Simulation summary

1. (001) Rh₂MoO₆ surface (space group P4₂/mnm, #136), t_film = 9.0 Å: HISS (remark: doubtful: it includes the strain energy of another functional's geometry) γ_surf 1.7 J/m2
2. (110) NiAl₅ surface (space group P4/mmm, #123), t_film = 9.9 Å: PBEsol γ_surf 1.3 J/m2
3. Li2PtF6 (space group P42/mnm), (100) surface, 4.6 Å film: r2SCAN γ_surf 1.2 J/m2
4. (10-10) BaPt₃ surface (space group R-3m, #166), t_film = 5.2 Å: r2SCAN γ_surf 1.3 J/m2
5. (110) Y₃NbRu₄ surface (space group P4/mmm, #123), t_film = 11.6 Å: HISS (remark: doubtful: it includes the strain energy of another functional's geometry) γ_surf 1.9 J/m2
6. (100) SrCaSi₄ surface (space group I-4m2, #119), t_film = 6.5 Å: HSE03+SOC (remark: doubtful: it includes the strain energy of another functional's geometry) γ_surf 0.8 J/m2
7. (10-11) Ta₅Ni₈ surface (space group R-3m, #166), t_film = 12.2 Å: r²SCAN+rVV10 γ_surf 3.0 J/m2
8. (10-10) SrCa₂O₃ surface (space group P-3m1, #164), t_film = 12.0 Å: PBEsol γ_surf 1.9 J/m2